Q: What does SevenNet-l3i5 (machine-learned potential) give for RuRhAl2 (P2/m) (P4/mmm order)?
A: The atomic volume is 13.4 Å^3/atom.